| compound | symmetry | case | theory | remark | result |
|---|---|---|---|---|---|
| rhombohedral MgBe2Zn2S5 | R3m | (11-20) surface, 3.7 Å film | r2SCAN+D3(BJ) | - | E_vac − E_VBM 6.7 eV |
| hexagonal Y4InSnC2 | P-6m2 | neutral In self-interstitial, 32-atom cell, from the pure elements | r²SCAN | doubtful: a reported test of magnetic order or of stability may not show what is said of it | formation energy E_f -0.8 eV |
| TaNbMo2 | Cmm2 | - | PBEsol | - | heat of formation -0.1 eV per atom |
| trigonal SrMg5P4 | P-3m1 | neutral missing P atom (7-fold site), 40-atom cell | LDA | doubtful: the moment doesn't fit the electron count, so bands are partly filled on this k-mesh | net magnetic moment of the simulation cell (spin only) 0.894 μ_B; highest spin moment of any atom 0.022 μ_B |
| orthorhombic VCr2AlB4 | Pmmm | Fe at the Cr position, 1 in 8 | MS-B86bl | - | electronic density of states near the Fermi level (within about 0.4 eV) 0.370 states/eV per atom |
| Cu2ZrSTe2 | P-1 | neutral Te vacancy (4-fold site), 24-atom cell | PBEsol0 | doubtful: the moment doesn't fit the electron count, so bands are partly filled on this k-mesh | computed widest gap in the density of states around EF 0.534 eV; computed energy of the lowest unoccupied state relative to the highest occupied state 0.000 eV; net magnetic moment of the simulation cell (spin only) 1.5 μ_B; highest spin moment of any atom 0.617 μ_B |
| cubic Ti6PtSn | Pm-3 | neutral missing Pt atom, 32-atom cell | r2SCAN+SOC | - | electronic density of states near the Fermi level (within about 0.4 eV) 1.136 states/eV per atom |
| monoclinic ordered In0.6Ga0.4P0.4As0.6 | Cm | - | MACE-MPA-0 (machine-learned potential) | without LO-TO splitting | ω_max(Γ) 333 cm^-1 |
| tetragonal ZrTaSi | P4/nmm | neutral missing Ta atom, 24-atom cell, from the pure elements | PET-OMat-S (machine-learned potential) | - | formation energy E_f 1.9 eV |
| monoclinic Mg6RhAg | C2/m | Au at the Mg position (13-fold site), 1 in 24 | HISS | - | electronic density of states near the Fermi level (within about 0.4 eV) 0.281 states/eV per atom |
| SnNb2O6 | C2/c | (001) surface, 8.3 Å film | HSE03 | - | electron affinity (EA) 4.0 eV |
| Ta3W | R-3m | (0001) surface, 3.8 Å film | EAM (force field) | - | surface energy γ 2.7 J/m² |
| monoclinic K2BaCd2Te4 | C2/m | - | PBEsol | - | lowest optical-branch frequency at the BZ center (negative for an imaginary mode) 28.57 cm^-1 |
| tetragonal Ba2MoO4 | I4/mmm | (001) surface, 13.5 Å film | LDA | - | vacuum work function 1.2 eV |
| SrSnTeO6 | P312 | - | SCAN+rVV10 | - | hole conductivity effective mass (directional harmonic mean) 4.300 m_e |
| rhombohedral NiCu3Al3 | R3m | - | SevenNet-0 (machine-learned potential) | - | elastic stiffness constant C44 40.16 GPa; isotropic Poisson ratio (VRH) 0.364; polycrystalline P-wave velocity 5.073 km s⁻¹; polycrystalline transverse sound velocity 2.347 km s⁻¹; Debye temperature derived from elastic moduli 332.9 K |